Calculated properties

Task: estimate the one-shot HSE06 on r²SCAN+rVV10 orbitals and geometries result for a free-standing (110) film of 6 cation layers cut from non-polar orthorhombic (Pbcn) HfO2 (indexed on a 4.9 × 5.7 × 5.2 Å cell, bare) (remark: not checked against measurements; the k-mesh can miss a band edge).
Answer: EA (bulk band edge, mean of both faces) 1.20 eV

Q: What does PBEsol on HSE06 geometries give for P on N's site in wurtzite AlN (space group P63mc) (charge +3, spin 1/2, about C1 symmetry, nucleus: Al with 4 N at 1.87 to 1.91 Å, 4.98 Å from the atom with the most spin) (remark: a lower, rearranged state exists; the sign means little, as η is near 1)?
A: The ²⁷Al quadrupolar coupling constant is 3.34 MHz.

Task: estimate the r2SCAN result for an O atom (bonded to 3 In and 1 Ga at 1.91 to 2.51 Å) in reduced-density amorphous InGaZnO₄ (ρ = 5.24 g cm⁻³) (defect-free quenched configuration #2) (remark: such values missed their lab check; a learned potential made the glass).
Answer: C_Q(¹⁷O) 3.34 MHz and asymmetry parameter of the nuclear quadrupole interaction 0.20

Q: What does r2SCAN give for an interstitial O2 molecule in amorphous In-Ga-Zn oxide (In:Ga:Zn = 4:2:3) (at a site beside a void where it rests at charge 0 as a triplet O2 molecule, with O bonded to Zn at 2.35 Å, and O bonded to Zn at 2.41 Å, Fermi level at the conduction band minimum, against O2 gas) (remark: a learned potential made the glass; not checked against measurements, and a related check on crystals missed; without dispersion; one site in one model; in a larger cell the conduction band may take its electrons)?
A: The formation energy at charge -2 is 1.19 eV.

Q: What does RPBE give for substitutional C on the Si site at the CSL interface of B20-type CoSi(001) against O-terminated α-quartz SiO₂(0001) (solute coverage 1 atom per 1.54 nm², 8:7 coincidence cell, 0° rotation, SiO₂ strained 2.9% and 1.8%) (remark: the same calculation in r2SCAN missed its lab check; an idealized interface, with no sites tried inside the SiO2; the partner has distorted; the host has moments that may be an artifact; the interface was relaxed in a higher electronic state; the conductor would break within itself first; the fracture surfaces are metastable; the bare oxygen-rich face may have a lower form)?
A: The Rice-Wang change in work of separation per solute atom, solute on the CoSi fracture surface (negative if embrittling) is -1.38 eV.

Task: estimate the r²SCAN+rVV10 result for α-cristobalite SiO₂(101) (4.9 single silanols per nm²) with adsorbed CF₂ (molecular adsorbate, areal density 0.61 nm⁻²) (remark: at best metastable, as a reacted form is lower in r2SCAN+rVV10).
Answer: shortest nonbonded C···H distance between adsorbate C and surface H 2.02 angstrom and largest C-F bond length change upon adsorption -0.012 angstrom

Task: estimate the RPBE ΔSCF on r²SCAN+rVV10 geometries result for a surface Ru atom (bonded to 9 Ru, and to Cl of the adsorbate; 1.2 Å below the adsorbate-free surface's top heavy atom) beside intact adsorbed AlMe2Cl on Ru(0001), with a quarter layer of O in hcp hollows (2×2) (coverage 0.99 per nm²) (remark: its lab check passed, but had no case like this).
Answer: Ru 3d5/2 core-electron binding energy (CEBE) from EF on a scale anchored to one measured line 279.70 eV and Ru 3d5/2 chemical shift referenced to the substrate's own Ru 3d5/2 line -0.29 eV

Task: estimate the r²SCAN with HSE06 band edges result for Ge on Ga's site in alpha-Ga2O3 (space group R-3c) (with the pure elements as reservoirs) (remark: not checked against measurements).
Answer: defect formation energy at mid-gap 0.23 eV and q minimizing the formation energy E_f(q) at EF = Eg/2 above the VBM 1 e

Q: What does RPBE on rescaled r²SCAN geometries give for a substrate-free layer, 1.17 nm thick, parallel to the (100) plane of NbP (space group I4₁md) (7-layer slab at 300 K, current in the [001] direction) (remark: not checked against measurements; functionals differ widely on its moments)?
A: The width-normalised ballistic conductance for a chemical potential shift of -0.2 eV is 2.41 G₀/nm, the width-normalised ballistic conductance for a chemical potential shift of -0.1 eV is 2.48 G₀/nm, the width-normalised ballistic conductance for a chemical potential shift of +0.1 eV is 1.59 G₀/nm and the width-normalised ballistic conductance for a chemical potential shift of +0.2 eV is 2.16 G₀/nm.

Task: estimate the scalar-relativistic r²SCAN result for an isolated neutral Al–Re atom pair (vs. Ecm, classical scattering on the repulsive part of V(r), lowest state found) (remark: not checked against measurements).
Answer: momentum transfer cross-section σmt at a collision energy of 100 eV 3.89 Å², momentum transfer cross-section σmt at a collision energy of 300 eV 2.36 Å², momentum transfer cross-section σmt at a collision energy of 1000 eV 1.22 Å² and momentum transfer cross-section σmt at a collision energy of 3000 eV 0.616 Å²

Task: estimate the rev-vdW-DF2//r²SCAN+rVV10 result for CH₃F adsorbed on the clean, buckled-dimer Si(100)-p(2×2) surface (molecular adsorbate, areal density 0.85 nm⁻²) (remark: the same calculation in r2SCAN+rVV10 missed its lab check).
Answer: adsorption energy E_ads (negative = exothermic) -0.40 eV

Task: estimate the r²SCAN+rVV10//rev-vdW-DF2 result for the decomposition of surface-bound CHCHC to surface-bound CCHC and hydrogen adatom on Rh(211) (remark: the same calculation in rev-vdW-DF2 missed its lab check; the slab's lower magnetic state isn't used).
Answer: transition-state energy relative to the adsorbed reactant 0.97 eV

Task: estimate the r2SCAN result for Si substituting for Cu at the (211) twin boundary in θ-CuAl2 (substituting for Cu 3.1 Å from the boundary plane, one solute atom per 0.74 nm²) (remark: not checked against measurements).
Answer: solute segregation energy, referenced to a substitutional site in bulk CuAl₂ (negative values favour segregation) 0.38 eV

Task: estimate the r2SCAN result for interstitial C next to interstitial O in 4H-SiC (space group P63mc) (4H polytype, charge +2, Cs symmetry, local vibrational mode: the 2nd highest of 6 found about its light atoms) (remark: further local modes may be missing).
Answer: Δω_harm (¹²C→¹³C at defect C) -18.4 cm^-1, harmonic ¹⁶O → ¹⁸O isotope shift for the defect O atom -1.8 cm^-1 and harmonic isotope shift ν(¹³C) − ν(¹²C) for one C neighbor 1.43 Å from the defect's C -16.6 cm^-1

Task: estimate the r²SCAN molecular dynamics result for a recoiling O atom in MgO (space group Fm-3m) (bonded to 6 Mg, 184-atom cell at 0 K, kicked along [0.2 -0.44 1], 26° from pointing at a bonded neighbour, on a line that passes 0.8 Å from the Mg atom 4.6 Å ahead, one trajectory after a recoil of 42.8 eV).
Answer: time at which the potential energy reaches its maximum 53.8 fs, PKA displacement at the potential energy maximum 3.28 angstrom, shortest Mg-Mg interatomic distance in the supercell during the trajectory 1.95 angstrom, minimum Mg–O distance reached in the cell 1.23 angstrom and shortest O-O interatomic distance in the supercell during the trajectory 1.28 angstrom

Task: estimate the ωB97M-V/SMD//B3LYP-D4 with no outer waters result for aqueous [Ir(OH)5(H2O)]⁻ (octahedral, doublet).
Answer: orbital energy of the HOMO -8.639 eV, energy of the lowest unoccupied molecular orbital (which may be diffuse) -0.444 eV, implicit-solvent free energy of solvation -371.5 kJ/mol and molecular dipole moment referenced to the center of mass 3.96 D